Calculated properties

monoclinic TeSe2 [C2/m], two-dimensional crystal, 4 layers by HSE06+D3 -> cleaving energy 0.24 J/m²